First-principles data

[r2SCAN+rVV10] triclinic C13H14N2O4 (#2): computed VBM–CBM gap = 2.72 eV
[r2SCAN meta-GGA] hexagonal SrZnGe (#194): occupation n_3d per Zn atom = 10, Zn 3d-band center vs. E_F (occupied states) = -7.70 eV, occupation n_4s per Ge atom = 1.7, Ge 4s-band center vs. E_F (occupied states) = -8.54 eV, occupation n_4p per Ge atom = 4.3, Ge 4p-band center vs. E_F (occupied states) = -2.17 eV
[r2SCAN meta-GGA] CuScOS (P2221): m_h* along c = 1.2 m₀, effective mass of holes in the a direction = 1.5 m₀, hole eff. mass (b direction) = 5.7 m₀
[r2SCAN meta-GGA] orthorhombic CrBON (#26): electron density-of-states effective mass = 5.9 m₀, effective density of states in the conduction band at 300 K = 3.6e+20 cm^-3, energy difference from the first conduction band to the next with the same spin = 0.00 eV, effective hole mass = 2.9 m₀, hole density-of-states effective mass = 12 m₀, valence-band effective DOS at 300 K = 1.1e+21 cm^-3
[r2SCAN meta-GGA] rhombohedral CaMg2Ag4Zn (#166): mean Ca Bader volume = 14.9 Å3, mean Mg Bader volume = 7.4 Å3, mean Ag Bader volume = 28.5 Å3, mean Zn Bader volume = 15.1 Å3
[r2SCAN meta-GGA] ScZr2InN (P4/mmm): occupation n_3d per Sc atom = 1.8, Sc 3d-band center vs. E_F (occupied states) = -2.33 eV, occupation n_4d per Zr atom = 2.9, Zr 4d-band center vs. E_F (occupied states) = -2.43 eV, occupation n_5s per In atom = 1.1, In 5s-band center vs. E_F (occupied states) = -6.72 eV
[r2SCAN meta-GGA] orthorhombic Y6Au2Al (#71): imaginary part of the interband dielectric function at 0.5 eV = 76, imaginary part of the interband dielectric function at 0.75 eV = 49, imaginary part of the interband dielectric function at 1 eV = 35, imaginary part of the interband dielectric function at 1.25 eV = 30, imaginary part of the interband dielectric function at 1.5 eV = 22, imaginary part of the interband dielectric function at 2 eV = 15
[r2SCAN+U] Ca2SnVO6 (P21/c): elastic stiffness constant C44 = 103 GPa, elastic stiffness constant C55 = 86.4 GPa, elastic stiffness constant C66 = 98.6 GPa, elastic stiffness constant C15 = -3.8 GPa, elastic stiffness constant C25 = 4.2 GPa, elastic stiffness constant C35 = -5.2 GPa